Computed values

At the HSE06 level, the (10-10) surface of TaTi2C3 (P-3m1) (10.7 Å film) shows a work function of 4.19 eV.
At the LDA level, the (11-20) surface of RuPt (P-6m2) (4.1 Å film) shows a work function of 5.40 eV.